Simulation summary

tetragonal TiNbRu6 (P4/mmm, tetragonal)
functional: r²SCAN
unit cell dimension a: 3.853 Å
lattice parameter c: 7.681 Å
calculated density: 10.88 g/cm3
average nearest-neighbor distance: 2.707 Å